Computed values

Experiment gives unstrained ZnSe (wurtzite, P63mc) a band gap of 2.8 eV (300 K, direct). We ran HSE06 on hexagonal ZnSe ((10-10) in-plane biaxial strain of -3%) and found that its calculated band gap is 2.54 eV.

Experiment gives SrO (Fm-3m) at ambient pressure a band gap of 5.7 eV. We ran GW (G0W0 from LDA) on rock-salt SrO (Fm-3m) (at a pressure of 16 GPa) and found that its calculated band gap is 5.24 eV.

We ran r2SCAN on RbBa2TaO5 (Immm) ((010) in-plane biaxial strain of -1.6%) and found that its calculated band gap is 3.87 eV.

Measurements on NbS2 (2H, P63/mmc) find a band gap of 0 eV (a metal, no gap). When 3R-NbS2 (R3m) is calculated with HSE12s, the calculated band gap is 0.00 eV.